According to LDA, Bi3SbTe6 (space group R-3m) (R-3m order with 0% unlike pairs) (remark: doubtful: it includes the strain energy of another functional's geometry) has a relative energy vs. R3m ordering of -0.320 meV per atom.
At the MS-B86bl level, DyHgPb (space group F$\bar{4}$3m) shows a volume per atom of 29.5 Å^3/atom.
According to HSE06, Ba$_{2}$FePtO$_{6}$ (space group Fm$\bar{3}$m) (+1.6% biaxial strain in the (110) plane) has a magnetic moment of 0.60 μ_B/atom.
According to SCAN, WTa (space group Cmme) has a volume per atom of 16.4 Å^3/atom.
At the r2SCAN level, Co7Pb (space group I4/mmm) shows a density of states within about 0.2 eV of the Fermi energy of 0.595 states/eV per atom, a DOS spin polarization near E$_{F}$ of -50.04 % and a largest local spin magnetic moment μ$_{spin}$ of 1.947 Bohr magnetons.
According to HSE06, Fe12Co3Ni (space group Pm-3m) (remark: doubtful: it includes the strain energy of another functional's geometry) has a heat of formation of -0.15 eV/atom.
According to rev-vdW-DF2, SnNbSe$_{4}$ (space group C2/m) has an optical reflectivity at a wavelength of 589 nm of 34.02 %, a real refractive index (589 nm) of 2.520, an extinction coefficient k at 589 nm of 1.699, a real refractive index (193 nm) of 1.165 and an extinction coefficient k at 193 nm of 2.374.
According to MACE-MPA-0 (machine-learned potential), Ti2CrIr2CuGa2 (space group P-4m2) (P-4m2 order with 33% unlike pairs) has an E − E(P$\bar{4}$m2 order, 100% unlike pairs) of 76.63 meV per atom.
According to HSE06, BaSrAl$_{2}$F$_{10}$ (space group C2) (on the lattice of BaSrGa2F10) has a calculated E$_{g}$ of 8.70 eV.
According to PET-MAD-S 1.6 (machine-learned potential), AuCu$_{3}$Sn$_{4}$ (space group P$\bar{3}$m1) has a heat of formation of -0.02 eV/atom.
According to r2SCAN, Fe$_{2}$S$_{3}$N (space group C2/m) (C2/m order with 50% unlike pairs) has a heat of formation of -0.16 eV/atom.
According to LAK, Fe$_{3}$Mo (space group Pm$\bar{3}$n) (remark: doubtful) has a density of states within about 0.2 eV of the Fermi energy of 0.239 states/eV per atom, a DOS spin polarization near E$_{F}$ of -68.62 % and a largest local spin magnetic moment μ$_{spin}$ of 2.729 Bohr magnetons.
At the r2SCAN level, ZrTiPt$_{2}$Pd$_{4}$ (space group P4/mmm) shows a ρ$_{calc}$ of 12.78 g cm⁻³, a mean nearest-neighbour (NN) spacing of 2.762 Å, an a-axis lattice constant of 5.570 Å, a c of 4.001 Å and an average Ti-site bond length (12 nearest neighbors) of 2.784 Å.
At the PBEsol level, Ta$_{7}$Co (space group Pm$\bar{3}$) shows a density of states within about 0.2 eV of the Fermi energy of 1.003 states/eV per atom.
At the revTPSS level, TiSiO$_{4}$ (space group I4$_{1}$/a) (+1.5% uniaxial strain along [110]) (remark: doubtful) shows a hole eff. mass (directional harmonic avg.) of 1.417 m0.
According to PBEsol, Pb$_{3}$Te$_{4}$ (space group C2/m) has a bulk modulus B of 29 GPa.
At the MACE-MPA-0 (machine-learned potential) level, Ti2N2Te (space group P-3m1) shows a bulk modulus B of 102 GPa.
According to r2SCAN, Sr4Au3Sb (space group I4/mmm) (-1% biaxial strain in the (001) plane) has a density of states within about 0.2 eV of the Fermi energy of 0.548 states/eV per atom, an elastic strain energy of 1.391 meV per atom and an average in-plane normal stress (+ tensile, − compressive) of -0.795 GPa.
At the TASK level, C$_{18}$H$_{15}$ClF$_{3}$NO (space group P1) (remark: doubtful) shows a hole eff. mass (directional harmonic avg.) of 6.054 m0.
According to SevenNet-l3i5 (machine-learned potential), Ta$_{2}$Ni$_{3}$PdAu$_{2}$ (space group I2$_{1}$2$_{1}$2$_{1}$) has a volume per atom of 14.6 Å^3/atom.
At the WC level, Sc$_{2}$In$_{3}$YN$_{6}$ (space group P3m1) shows a calculated E$_{g}$ of 1.22 eV.
At the PBEsol level, Y$_{2}$Pd$_{3}$ZnSi$_{4}$ (space group P$\bar{4}$m2) (-2% biaxial strain in the (001) plane) shows a density of states within about 0.2 eV of the Fermi energy of 0.302 states/eV per atom and an average in-plane normal stress (+ tensile, − compressive) of -1.181 GPa.
At the rev-vdW-DF2 level, Lu2CCl2 (space group R-3m) shows a volume per atom of 20.1 Å^3/atom.
At the AM05 level, CsGeO$_{6}$Br (space group P312) shows a Voigt–Reuss–Hill shear modulus of 26.04 GPa, a Hill-averaged Young's modulus of 67.56 GPa, a C11 of 149.8 GPa, a C12 of 64.57 GPa and a C13 of 16.39 GPa.
At the PET-MAD-S 1.6 (machine-learned potential) level, Ti$_{2}$PBi (space group P6$_{3}$/mmc) (remark: without LO-TO splitting) shows a maximum zone-center phonon frequency (no LO-TO splitting) of 403 cm⁻¹.
At the HSE06 level, In$_{5}$AlP$_{6}$ (space group Pm) (+0.75% biaxial strain in the (010) plane) shows an electron effective mass m* of 0.11 m0.
According to HSE06, SnTe$_{2}$ (space group Pa$\bar{3}$) (-1.5% biaxial strain in the (111) plane) has an elastic strain energy of 0.984 meV per atom and an average in-plane normal stress (+ tensile, − compressive) of -0.265 GPa.
At the LDA level, Hf$_{2}$Co$_{2}$Ag (space group P4/mbm) shows a volume per atom of 15.0 Å^3/atom.
According to LDA (VWN), WCoNi$_{6}$ (space group P4/mmm) has a magnetic moment of 0.34 μ_B/atom.
According to CHGNet 0.3.0 (machine-learned potential), MnPb4 (space group Fmmm) (+2% biaxial strain in the (001) plane, other dimensions held) (remark: not the ground state) has an elastic strain energy of 4.153 meV per atom and an average in-plane normal stress (+ tensile, − compressive) of 0.903 GPa.
At the r²SCAN+rVV10 level, Re$_{5}$S$_{2}$Se$_{4}$Te$_{4}$ (space group P3m1) shows a volume per atom of 21.4 Å^3/atom.
According to PBEsol, MgLa2CrO6 (space group R-3) (-1.6% biaxial strain in the (0001) plane) has an optical reflectivity at a wavelength of 589 nm of 18.55 %, a real refractive index (589 nm) of 2.503, an extinction coefficient k at 589 nm of 0.148, a real refractive index (193 nm) of 2.168 and an extinction coefficient k at 193 nm of 1.283.